{"formula": "amorphous SiO2 film surface with an areal OH density of 4.1/nm²", "case": "tricarbonyl(trimethylenemethane)ruthenium adsorbed on a full inhibitor layer of pivalic acid (bound by tBuCOOH + OH* → C5H9O2* + H2O; 2.8 per nm²), less one molecule per cell,, 1.45 nm² surface unit cell", "xc": "transition-state theory on HSE06-D3(BJ)//r2SCAN+rVV10", "remark": "not checked against measurements; one patch of a glass that a learned potential made; the slab has a lower form; with estimated vibrations", "Arrhenius activation energy of molecular desorption (250 °C) [eV]": 0.64, "log10 of the rate constant of molecular desorption in s⁻¹ (150 °C)": 9.9, "log10 of the rate constant of molecular desorption in s⁻¹ (250 °C)": 11.4, "log10 of the rate constant of molecular desorption in s⁻¹ (350 °C)": 12.4}
{"formula": "gas-phase reaction Rh(acac)(cod) → Rh(CH3)(cod) + CH3C(O)CHCO", "case": "acac: acetylacetonate, cod: 1,5-cyclooctadiene", "xc": "r2SCAN-D4//PBE0-D3(BJ)", "remark": "the same calculation in ωB97M-V missed its lab check on main-group barriers; the saddle lies below the separated products; a bond opens before this saddle, over an unknown barrier", "activation enthalpy at 298 K (one step) [kJ/mol]": 158.2}
{"formula": "orthorhombic Lu3BC3", "sg": "#63", "case": "r²SCAN geometry, a < b < c setting", "xc": "r2SCAN + SOC", "ballistic conductance per area (across the (111) plane) [×10¹⁵ S/m²]": 0.139}
{"formula": "amorphous TiO2 film surface with an areal OH density of 4.1/nm²", "case": "reaction O-H* + SiMe3(NMe2) → O-SiMe3* + HNMe2 (SiMe3(NMe2) = (dimethylamino)trimethylsilane), in-plane cell area 1.46 nm², pressure of the gas 10 Pa", "xc": "transition-state theory on optB88-vdW//r2SCAN+rVV10", "remark": "not checked against measurements; one patch of a glass that a learned potential made", "log10 of the rate constant of desorption of the gaseous product in s⁻¹ (250 °C)": 12.6}
{"formula": "(110) surface of ZnF2", "case": "ligand transfer F* + AlCl(CH3)2 → Cl* + AlF(CH3)2, which hands Cl to a top Zn atom (originally bonded to 5 F), surface unit cell of 1.65 nm²", "xc": "r2SCAN+rVV10", "remark": "not checked against measurements; the product has a lower form", "reaction energy (from the separated reactants to the separated products) [eV]": 0.16, "desorption energy of the gaseous product [eV]": 2.06}
{"formula": "an isolated pair of neutral C and Co atoms", "case": "lowest electronic state found, positive if the Co end is positive", "xc": "scalar-relativistic r2SCAN", "dipole moment (0.8 Å apart) [D]": -1.72, "dipole moment (0.9 Å apart) [D]": -1.35, "dipole moment (1 Å apart) [D]": -0.81, "dipole moment (1.1 Å apart) [D]": -0.18, "dipole moment (1.2 Å apart) [D]": 0.47, "dipole moment (1.3 Å apart) [D]": 1.09}
{"formula": "monoclinic ZnGaInO4", "sg": "#10", "case": "point defect Fe_Ga, Ga and Zn ordered in rows, charge 0, spin 5/2, about Cs symmetry, nucleus: Ga with 5 O at 1.87 to 2.17 Å, 3.31 Å from the atom with the most spin, mean of 2 alike", "xc": "HSE", "quadrupole coupling eQVzz/h of ⁶⁹Ga [MHz]": 10.8, "field-gradient asymmetry η": 0.20, "net spin on the atom (in its Voronoi cell) [electrons]": 0.006, "net s spin on the atom (in its PAW sphere) [electrons]": 0.002, "net p spin on the atom (in its PAW sphere) [electrons]": 0.003, "net d spin on the atom (in its PAW sphere) [electrons]": 0.002}
{"formula": "Mo(NH3)F5_ads → MoF5_ads + NH3_ads on Mo2N(001) (β phase, Mo/N surface termination)", "xc": "RPBE//rev-vdW-DF2", "remark": "this method puts whole depositions too far uphill; the program warned about an electronic state", "reaction energy (each species adsorbed separately) [eV]": -1.64}
{"formula": "gas-phase dissociation InMe2(OPh)⁺ → InMe(OPh)⁺ + CH3", "xc": "ωB97M-V//ωB97X-D3(BJ)", "remark": "not checked against measurements", "dissociation energy at 0 K [eV]": 2.25}
{"formula": "wurtzite ZnO with 8.33% Be on the cation sublattice", "case": "fully relaxed, single Zn44Be4O48 SQS", "xc": "r2SCAN+rVV10", "effective coordination number of Zn": 4.0, "mean bond length of Zn [Å]": 1.964, "effective coordination number of Be": 4.0, "mean bond length of Be [Å]": 1.689, "effective coordination number of O": 3.8, "mean bond length of O [Å]": 1.921}
{"formula": "the gas-phase dissociation CH2=NH⁺ → HCNH + H⁺", "case": "parent molecule: methanimine", "xc": "ωB97M-V//ωB97X-D3(BJ)", "remark": "not checked against measurements", "dissociation energy at 0 K [eV]": 7.69}
{"formula": "the gas-phase dissociation SiCl2(NMe2)2⁺ → SiCl(NMe2)2 + Cl⁺", "xc": "ωB97M-V//ωB97X-D3(BJ)", "remark": "not checked against measurements", "dissociation energy at 0 K [eV]": 9.93}
{"formula": "hexagonal La2O3", "case": "point defect Mn_La, overall spin moment 4 μB when the defect charge is 0, 5 μB when it is -1", "xc": "r²SCAN", "remark": "one vibration describes it poorly; such values missed their lab check", "Huang Rhys factor (charge 0, from the geometry of charge -1)": 42, "effective phonon energy (charge 0, along the 0/-1 configuration coordinate) [meV]": 35, "effective phonon energy (charge -1, along the 0/-1 configuration coordinate) [meV]": 25}
{"formula": "the gas-phase ion-pair formation e⁻ + MoClI → MoI⁺ + Cl⁻ + e⁻", "xc": "B2GP-PLYP-D3(BJ)//ωB97X-D3(BJ)", "remark": "not checked against measurements", "thermochemical threshold energy at 0 K [eV]": 8.10}
{"formula": "amorphous In-Ga-Zn-O (In:Ga:Zn = 2:1:2)", "case": "In atom (with a share of the trapped electrons; neighbours O at 2.08, 2.35, 2.35 and 2.48 Å; nearest metal In at 2.87 Å; 2.06 Å from the defect) at an O vacancy holding one H (charge -1; as H on metal; the missing O was bonded to 3 In; nearest metals In at 2.1 Å, In at 2.1 Å, In at 2.2 Å, Ga at 3.3 Å and In at 3.3 Å)", "xc": "r²SCAN", "remark": "not checked against measurements; a learned potential made the glass; metals trap two of the electrons, and in HSE06 such forms are almost never as stable as charge +1; without the cell's charged background, about 0.2 eV higher per unit of positive charge; with the core hole its sign may differ", "initial-state In 1s binding-energy shift (relative to its element's mean in the defect-free film) [eV]": 0.49, "initial-state In 1s binding-energy shift (relative to the same atom without the defect) [eV]": 0.24}
{"formula": "the aqueous half-reaction [RuO(OH)4] + H2O + 2 H⁺ + 2 e⁻ ⇌ [Ru(OH)4(H2O)2]", "xc": "r2SCAN-D4/SMD//B3LYP-D4 with no outer waters", "remark": "the same calculation in ωB97M-V/SMD missed its lab check; the method's mean absolute error on like measurements is 0.26 V", "standard reduction potential vs SHE [V]": 0.54}
{"formula": "clean TiN(100) surface", "case": "reaction Ru(EtCp)2 → C14H17Ru* + H* (by C-H scission, on the surface's metal atoms; Ru(EtCp)2 = bis(ethylcyclopentadienyl)ruthenium) at a full inhibitor layer of 3-hexyne (bound by hexyne → C6H9* + ½ H2; 2.8 per nm²), less one molecule per cell,, in-plane cell area 1.78 nm², pressure of the gas 10 Pa", "xc": "transition-state theory on optB88-vdW//r2SCAN+rVV10", "remark": "not checked against measurements; its electronic state is in doubt; with estimated vibrations", "Arrhenius activation energy of the reaction from the adsorbed state (250 °C) [eV]": 1.70, "log10 of the rate constant of the reaction from the adsorbed state in s⁻¹ (250 °C)": -2.9, "log10 of the reverse rate constant in s⁻¹ (250 °C)": 6.5, "log10 of the reaction probability per collision (250 °C)": -10.4}
{"formula": "AlN(0001) with three NH2 and one NH3 per four surface Al atoms", "case": "bis(acetylacetonato)dicarbonylruthenium adsorbed, 1.00 nm² surface unit cell", "xc": "rev-vdW-DF2//r2SCAN+rVV10", "remark": "not checked against measurements; crowded by its periodic images; the polar slab has an unscreened field", "molecular adsorption energy (negative if bound) [eV]": -0.64}
{"formula": "GaAs", "case": "point defect P_Ga, lowest-energy configuration for each charge state", "xc": "DD-r2SCAN", "isotropic principal value of the elastic dipole (positive if it expands the crystal) (charge +2, Fermi level at the valence band top) [eV]": 0.5}
{"formula": "NiAl", "sg": "Pm-3m", "case": "free-standing 3.04 nm thick (110) film, 15 atomic layers, with 8.6 F atoms/nm² adsorbed in an ordered layer on the top face, 300 K, current along [1-10]", "xc": "r²SCAN", "remark": "not checked against measurements", "ballistic conductance per width (Fermi level shifted by -0.2 eV) [G₀/nm]": 33.2, "ballistic conductance per width (Fermi level shifted by -0.1 eV) [G₀/nm]": 33.2, "ballistic conductance per width (Fermi level shifted by +0.1 eV) [G₀/nm]": 31.8, "ballistic conductance per width (Fermi level shifted by +0.2 eV) [G₀/nm]": 31.9}
{"formula": "amorphous Ta2O5 film surface with an areal OH density of 4.7/nm²", "case": "H2 adsorbed on a full inhibitor layer of bis(dimethylamino)dimethylsilane (bound by SiMe2(NMe2)2 + H* → SiC4H12N* + C2H7N; 3.1 per nm²), 1.27 nm² surface unit cell", "xc": "transition-state theory on r2SCAN+rVV10", "remark": "this method missed its lab check on layers' densities and losses; one patch of a glass that a learned potential made; the slab has a lower form", "log10 of the prefactor of molecular desorption in s⁻¹ (250 °C)": 11.3, "log10 of the rate constant of molecular desorption in s⁻¹ (150 °C)": 12.0, "log10 of the rate constant of molecular desorption in s⁻¹ (250 °C)": 11.9, "log10 of the rate constant of molecular desorption in s⁻¹ (350 °C)": 11.8, "log10 of the rate constant of molecular desorption in s⁻¹ (450 °C)": 11.7}
{"formula": "Si_3≡Si• defect near the interface of the Al-doped HfO2/SiO2/Si(001) stack", "case": "at a depth of 0.7 Å in Si, measured from interface 4 between its lower (001) face and SiO2", "xc": "HSE", "remark": "one site in one model", "net spin moment (charge state +1) [μB]": 0.00, "length of the Si atom's shortest bond, to Si (charge state +1) [Å]": 2.282, "intrinsic atomic orbital (IAO) charge of the Si atom (charge state +1) [e]": 0.23}
{"formula": "polar o-phase (Pca21) Hf0.5Zr0.5O2 (111) film with 5 layers of metal ions and vacuum on both sides", "case": "4 H2O adsorbed for every 45 Å² of each face, alternately stacked Hf and Zr planes, polar direction parallel to c", "xc": "one-shot HSE06 on r2SCAN+rVV10 orbitals and geometries", "remark": "the same calculation in r2SCAN+rVV10 missed its lab check; includes the effect of the field from its faces' net charge", "energy change from the bare film (per H2O taken up, negative if favorable) [eV]": -0.991}
{"formula": "Si(001)-(2×1) with all other surface sites capped by H", "case": "reaction GeH3* + H* → GeH2* + H2(g) (elimination from an adsorbed fragment; the group's H leaves with the other site's H) at neighbouring atoms of two dimers in one row (Si-GeH3 and Si-H), surface cell area 2.36 nm²", "xc": "HSE06-D3(BJ)//r2SCAN+rVV10", "remark": "not checked against measurements", "reaction energy (to the separated products) [eV]": 1.16, "reaction energy (to the adsorbed products, before desorption) [eV]": 1.08, "desorption energy of the gaseous product [eV]": 0.08}
{"formula": "initially clean Cu(111) surface with Cl at a coverage of 4.6 × 10¹⁴ cm⁻²", "case": "recoil ejection of CuCl from the surface, kick along the outward normal to the group CuCl as a whole with ligands that it shared with its neighbours, which has 9 Cu-Cu and 2 Cl-Cu bonds to the surface and whose Cu lies 1.82 Å below the highest atom, 0.66 nm² cell at 0 K, one trajectory after a recoil of 5.135 eV", "xc": "r2SCAN molecular dynamics", "force pulling the CuCl back (at 182.85 fs) [eV/Å]": 0.43}
{"formula": "amorphous Si3N4", "case": "reaction Si-N + H2S → Si-SH + H-N of one molecule with one Si-N bond, at one 1.74 Å bond picked as typical, with the attacked Si bonded to 4 N, and the leaving N to 3 Si at angles of 109° and 130° to the bond, at the transition state", "xc": "r2SCAN+rVV10", "remark": "a learned potential made the glass; other bonds change too; the attacked bond doesn't fully break", "imaginary wavenumber with the rest of the glass held still [cm-1]": 739, "distance from the attacked Si to the leaving N [Å]": 1.85, "distance from the attacked Si to the molecule's S [Å]": 2.45, "distance from the molecule's S to the transferred H [Å]": 1.42, "distance from the leaving N to the transferred H [Å]": 1.44}
{"formula": "OH-covered monoclinic HfO2(-111) (2.3 terminal OH nm⁻², 2.3 bridging OH nm⁻²)", "case": "band of the skeletal bend at C bonded to C and three F (mixed with the skeletal bend at C bonded to C and two O; the 3rd highest in wavenumber of 4 such; 3 modes per cell) at the reacting site after the step OH* + CF3COOH → O2CCF3* + H2O, 1.3 nm² supercell", "xc": "rev-vdW-DF2", "remark": "such values missed their lab check in r2SCAN+rVV10; the product may have lower forms", "harmonic wavenumber (intensity-weighted mean) [cm-1]": 471}
{"formula": "cleavage of the Ti–O bond by HCl in water for the Ti(OH)3-OTi(OH)3 cluster model of TiO2", "case": "extra explicit H2O: 3, etchant: 1 mol/L, preassociated, pathway: metal binds incoming ligand first", "xc": "PBE0-D3(BJ)/SMD//B3LYP-D4", "remark": "this method missed its lab check; includes the metal's uptake of water; the metal may hold too few waters; forms with a further bridge, which can be much lower, were left out", "Gibbs energy of the product complex relative to the separated reactants (25 °C) [kJ/mol]": 17.3}
{"formula": "initially clean α-MoO3(010) after 1:2 replacement of oxygen by fluorine (3.1 O nm⁻² replaced)", "case": "reaction O(surface) + 2 HF(g) → 2 F(surface) + H2O(g), surface unit cell of 1.29 nm²", "xc": "(RPA+rSE)@PBEsol//r2SCAN+rVV10", "remark": "not checked against measurements; a rebuilt layer, which a real surface needn't reach; rSE may overbind here; the slab may be too thin", "mean reaction energy (from zero up to this coverage) [eV]": -0.46}
{"formula": "thermal-mode ALD Mo on Mo(321) (precursor: Mo(CO)6, co-reactant: H2)", "case": "doses: 10 Pa for 2 s then 100 Pa for 10 s, with 5 s purges", "xc": "a mean-field microkinetic model on r2SCAN+rVV10//rev-vdW-DF2 (worse than guessing on published processes)", "remark": "this model missed its lab check; every site acts as a step edge in the model; the model has no sink for the precursor's carbon, so any that stays limits growth; saturation is unsure, as dense layers rebuild the surface; unlimited, CVD-like growth from an endless supply of gas, with solid C favoured; the precursor alone deposits more if its residues can form a compound", "net Mo growth per cycle (200 °C) [atoms/nm²]": 8.8, "net Mo growth per cycle (300 °C) [atoms/nm²]": 860}
{"formula": "amorphous In-Ga-Zn oxide (In:Ga:Zn = 3:1:2)", "case": "O atom (bonded to 2 Ga and 1 Zn; 2.89 Å from the defect) at interstitial H (charge +1; as a hydroxyl; nearest metals Zn at 2.2 Å, Ga at 2.5 Å, Ga at 2.8 Å, Zn at 2.8 Å and In at 3.0 Å)", "xc": "r²SCAN", "remark": "such values missed their lab check; a learned potential made the glass", "quadrupole coupling C_Q of ¹⁷O [MHz]": 5.69, "field-gradient asymmetry η": 0.31}
{"formula": "nitrogen substituting for oxygen in amorphous indium zinc oxide with In:Zn = 1:1", "case": "charge 0, with N bonded to In at 2.10 Å, In at 2.16 Å, In at 2.19 Å, In at 2.40 Å", "xc": "r²SCAN", "remark": "a learned potential made the glass", "Bader charge of that N [e]": -1.19}